{"formula": "α-Al2O3", "sg": "R-3c", "case": "Sc on Al's site, charge -1, spin 1/2, about C1 symmetry, nucleus: O with 4 Al at 1.85 to 1.98 Å, 3.31 Å from the atom with the most spin", "xc": "HSE", "Fermi contact hyperfine coupling a_iso of ¹⁷O [MHz]": -16.3, "¹⁷O anisotropic hfi parameter (A∥ − a)/2 [MHz]": -1.09, "¹⁷O quadrupole coupling constant [MHz]": 2.31, "asymmetry of the EFG tensor": 0.40, "∫(ρ↑ − ρ↓) dV over the atom's Voronoi cell [electrons]": 0.020, "s-projected spin magnetization within the atom's PAW sphere [electrons]": 0.002}